Q: What does PBE give for Ca3LaSi8 (P-4m2, #115)?
A: The electronic density of states near the Fermi level (within about 0.4 eV) is 0.316 states/eV per atom.

Task: estimate the rSCAN result for TiCrN2 (R-3m, #166).
Answer: electronic density of states near the Fermi level (within about 0.4 eV) 0.239 states/eV per atom, near-E_F spin polarization -67.97 % and largest single-site spin moment (m_max) 2.503 μ_B

Task: estimate the r2SCAN result for Pd4GeSi (Pmmn).
Answer: electronic density of states near the Fermi level (within about 0.4 eV) 0.436 states/eV per atom

Q: What does r2SCAN+SOC give for La3Sn4 (Cmcm, #63) (uniaxially strained by -2.25% along [010])?
A: The electronic density of states near the Fermi level (within about 0.4 eV) is 0.449 states/eV per atom.

Q: What does PBEsol give for C14 HfAl2 ((0001) biaxial strain, ε = +0.8%)?
A: The electronic density of states near the Fermi level (within about 0.4 eV) is 0.367 states/eV per atom, the elastic strain energy is 1.835 meV/atom and the average in-plane normal stress (+ tensile, − compressive) is 2.202 GPa.

Task: estimate the PBEsol result for ScMn4Al8 (I4/mmm, #139) (uniaxially strained by +0.5% along [100]).
Answer: electronic density of states near the Fermi level (within about 0.4 eV) 0.659 states/eV per atom, elastic strain energy 0.265 meV/atom and σ (uniaxial, tension positive) 1.369 GPa

Task: estimate the r2SCAN result for TaRu2IrO8 (Imm2, #44) (pressurized to 10 GPa).
Answer: electronic density of states near the Fermi level (within about 0.4 eV) 0.442 states/eV per atom

Q: What does PBEsol give for HfZrNb2O8 (Pmm2, #25) (remark: doubtful)?
A: The electronic density of states near the Fermi level (within about 0.4 eV) is 0.514 states/eV per atom.